Task: estimate the GGA-PBEsol result for CsK$_{2}$GaCl$_{6}$ (space group Fm-3m).
Answer: formation enthalpy -1.61 eV per atom

Task: estimate the rev-vdW-DF2 result for WMo$_{3}$Se$_{8}$ (space group Pmm2).
Answer: formation enthalpy -0.65 eV per atom

Q: What does vdW-DF-cx give for SiGe (space group Pmma) (remark: doubtful: it includes the strain energy of another functional's geometry)?
A: The formation enthalpy is 0.02 eV per atom.

Q: What does SevenNet-0 (machine-learned potential) give for Ti$_{2}$SnSiO$_{8}$ (space group I-4m2)?
A: The formation enthalpy is -2.37 eV per atom.